{"compound": "Cd2NpO6Tl", "space_group": "No. 146", "method": "r2SCAN shifted to the HSE06 gap", "calculated onset above band gap [eV]": 0.05, "onset of direct absorption at 10 per μm [eV]": 2.88, "direct absorption at 589 nm [per μm]": 5.5, "efficiency of an ideal solar cell 0.5 μm thick by direct absorption [%]": 13.4}
{"compound": "O8TlV4", "space_group": "No. 8", "method": "r2SCAN+U shifted to the HSE06 gap", "calculated onset above band gap [eV]": 0.04, "onset of direct absorption at 10 per μm [eV]": 1.54, "direct absorption at 589 nm [per μm]": 25, "efficiency of an ideal solar cell 0.5 μm thick by direct absorption [%]": 31.6}